| compound | space group | system | method | remark | enthalpy relative to the fluorite structure [meV/atom] |
|---|---|---|---|---|---|
| cotunnite-type calcium fluoride | - | under 2.5 GPa | GGA-PBEsol | - | 24.66 |
| HfO2 | P42/nmc | at 9 GPa | vdW-DF-cx | doubtful: it includes the strain energy of another functional's geometry | -13.07 |
| anatase titania | - | under 6 GPa | GFN1-xTB (tight binding) | - | -259.8 |